First-principles data

Ni$_2$Al$_3$ (P$\bar{3}$m1, #164), diffusion of interstitial Br, at rest Br takes a site of Ni and pushes that atom out by PBEsol on rescaled r2SCAN geometries (remark: not checked against measurements; the lowest interstitial has a host atom off its site, which may take a high barrier to reach; reaching this path from the most stable site may cost more) → classical (001) in-plane migration barrier (no ZPE) 0.72 eV, diffusion barrier in the (001) plane with r2SCAN zero-point correction 0.71 eV